Simulation summary

With r²SCAN on HSE06 geometries, we obtain for $\mathrm{Sr_{Hf}}$–$\mathrm{Sr_{Hf}}$ in o-HfO$_{2}$ (Pca2$_{1}$, #29) (charge -1, spin 1/2, about C1 symmetry, nucleus: O with 1 O at 2.06 Å and 4 Hf at 2.14 to 2.29 Å, 2.06 Å from the atom with the most spin) (remark: the electron may be partly the host's own; in a test radical the isotropic part was over 25% off the all-electron value) an isotropic ¹⁷O hyperfine coupling a of -96.4 MHz and an axial ¹⁷O hyperfine coupling b (A∥ = a + 2b) of -56.7 MHz. Calculations on $\mathrm{V_{O}}$–$\mathrm{Ta_{Zr}}$ in m-ZrO$_{2}$ (charge 0, spin 1/2, on the O site with 4 Zr at a mean 2.21 Å, about C1 symmetry, nucleus: O with 3 Zr at 2.16 to 2.27 Å and 1 Ta at 2.22 Å, 2.22 Å from the atom with the most spin) with HSE06 yield an isotropic ¹⁷O hyperfine coupling a of 0.80 MHz, an axial ¹⁷O hyperfine coupling b (A∥ = a + 2b) of -2.83 MHz, a quadrupole coupling eQVzz/h of ¹⁷O of -1.48 MHz, a field-gradient asymmetry η of 0.31, a net spin on the atom (in its Voronoi cell) of 0.038 electrons and a net p spin on the atom (in its PAW sphere) of 0.004 electrons. Calculations on F on O's site next to Mg on Al's site in alpha-Al2O3 (R-3c) (charge +1, spin 1/2, about C1 symmetry, nucleus: O with 4 Al at 1.87 to 2.03 Å, 2.49 Å from the atom with the most spin) with DD-PBE0 on HSE06 geometries (remark: HSE06, which gave the structure, may spread the hole too far) yield an isotropic ¹⁷O hyperfine coupling a of -17.9 MHz, an axial ¹⁷O hyperfine coupling b (A∥ = a + 2b) of -21.7 MHz, a quadrupole coupling eQVzz/h of ¹⁷O of -0.99 MHz and a net spin on the atom (in its Voronoi cell) of 0.122 electrons. Calculations on $\mathrm{V_{O}}$–$\mathrm{Sr_{Hf}}$ in HfZrO$_{4}$ (Pc, #7) (polar orthorhombic phase, Hf and Zr in alternate (001) planes, charge +1, spin 1/2, on the O site with 2 Hf and 1 Zr at a mean 2.11 Å, about C1 symmetry, nucleus: O with 2 Hf at 2.11 to 2.18 Å, 1 O at 2.20 Å and 1 Zr at 2.21 Å, 2.2 Å from the atom with the most spin) with PBEsol on HSE06 geometries (remark: this charge is never the stable one) yield an isotropic ¹⁷O hyperfine coupling a of -39.3 MHz, an axial ¹⁷O hyperfine coupling b (A∥ = a + 2b) of -67.4 MHz, a quadrupole coupling eQVzz/h of ¹⁷O of -6.22 MHz and a net spin on the atom (in its Voronoi cell) of 0.436 electrons. Calculations on $\mathrm{La_{Hf}}$–$\mathrm{La_{Hf}}$ in hafnon (HfSiO$_{4}$) (charge -1, spin 1/2, about C2h symmetry, nucleus: O with 1 Si at 1.62 Å and 2 Hf at 2.06 to 2.33 Å, 6.27 Å from the atom with the most spin, mean of 2 alike) with r²SCAN on HSE06 geometries (remark: in a test radical the isotropic part was over 25% off the all-electron value) yield an isotropic ¹⁷O hyperfine coupling a of -4.46 MHz and an axial ¹⁷O hyperfine coupling b (A∥ = a + 2b) of -4.58 MHz.